DFT results

ZrO2 (C2/c, #15) | DFT (r2SCAN) | shear modulus 40 GPa | Young's modulus 108 GPa [experiment: ZrO2 (baddeleyite, P21/c): shear modulus 97 GPa; ZrO2 (phase not stated): Young's modulus 205 GPa (298 K)]
Mn6AlVO16 (Fmmm) | r²SCAN+U | shear modulus 124 GPa | Young's modulus 320 GPa
Al3CrO6 (R3, #146) | r²SCAN+U | shear modulus 152 GPa | Young's modulus 379 GPa
CsK2As (Fm-3m, #225) | DFT (r2SCAN) | shear modulus 9 GPa | Young's modulus 24 GPa
Mo2Ga2C (P63/mmc) | DFT (r2SCAN) | shear modulus 94 GPa | Young's modulus 237 GPa
MgB2N2 (R-3m, #166) | DFT (r2SCAN) | shear modulus 238 GPa | Young's modulus 547 GPa
CoTiO3F (Cc, #9) | r²SCAN+U | shear modulus 83 GPa | Young's modulus 218 GPa
BaW2P2Se2 (Pmm2) | r²SCAN+rVV10 | shear modulus 37 GPa | Young's modulus 96 GPa
MgTiN2 (R-3m, #166) | DFT (r2SCAN) | shear modulus 170 GPa | Young's modulus 405 GPa
MnPdGa4 (I4/mmm, #139) | DFT (r2SCAN) | shear modulus 49 GPa | Young's modulus 124 GPa
Al2IrO6 (P-31c, #163) | DFT (r2SCAN) | shear modulus 125 GPa | Young's modulus 315 GPa
K4(SeS)(CO3) (P3m1, #156) | DFT (r2SCAN) | shear modulus 11 GPa | Young's modulus 29 GPa
V4O5 (P41, #76) | r²SCAN+U | shear modulus 85 GPa | Young's modulus 218 GPa
Heusler Cu2ZrAl (Fm-3m, #225) | DFT (r2SCAN) | shear modulus 55.3 GPa | Young's modulus 147 GPa
Mn2Pt (I41/amd, #141) | DFT (r2SCAN) | shear modulus 77 GPa | Young's modulus 195 GPa
CoBr2 (Pnnm, #58) | r²SCAN+rVV10 | shear modulus 22 GPa | Young's modulus 58 GPa
ZnMo2O7 (R-3) | DFT (r2SCAN) | shear modulus 17 GPa | Young's modulus 39 GPa
Ni5Si (Cmmm, #65) | DFT (r2SCAN) | shear modulus 98 GPa | Young's modulus 258 GPa
Fe2O3 (P1, #1) | r²SCAN+U | shear modulus 84 GPa | Young's modulus 218 GPa [experiment: Fe2O3 (hematite, R-3c): shear modulus 94 GPa, Young's modulus 200 GPa (approximate)]
B2O3 (P3121, #152), spin-unpolarized | r²SCAN+rVV10 | shear modulus 11.4 GPa | Young's modulus 26.6 GPa [experiment: B2O3 (amorphous): Young's modulus 17 GPa; B2O3 (amorphous, glass): shear modulus 6.55 GPa (298 K)]
SiO2 (I41/amd) | DFT (r2SCAN) | shear modulus 168 GPa | Young's modulus 413 GPa [experiment: SiO2 (amorphous): shear modulus 31.3 GPa (293 K); SiO2 (amorphous, fused silica): Young's modulus 72.4 GPa (298 K)]
Li2MgFeO4 (Pmn21) | r²SCAN+U | shear modulus 25 GPa | Young's modulus 67 GPa
NiBe3O (P-4m2, #115) | DFT (r2SCAN) | shear modulus 97.7 GPa | Young's modulus 244 GPa
Mo2O3 (Pbcn, #60) | r²SCAN+U | shear modulus 71 GPa | Young's modulus 191 GPa
ZrTiCr2Mn2 (Imm2) | DFT (r2SCAN) | shear modulus 74 GPa | Young's modulus 173 GPa
TiTaNb2C4 (R-3m, #166) | DFT (r2SCAN) | shear modulus 213 GPa | Young's modulus 519 GPa
La2PtBiSb (R3m) | r²SCAN+D4 | shear modulus 32 GPa | Young's modulus 83 GPa
MnTiO3F (Cc, #9) | r²SCAN+U | shear modulus 81 GPa | Young's modulus 210 GPa
Na2Ni2(SO4)3 (C2/c) | r²SCAN+U | shear modulus 40 GPa | Young's modulus 100 GPa
FePt2Cr2Te4 (P3m1, #156) | DFT (r2SCAN) | shear modulus 12 GPa | Young's modulus 31 GPa
KP3I4 (P-1) | r²SCAN+rVV10 | shear modulus 5 GPa | Young's modulus 12 GPa
Mn2Pt4ZnGa (P4/mmm, #123) | DFT (r2SCAN) | shear modulus 77 GPa | Young's modulus 204 GPa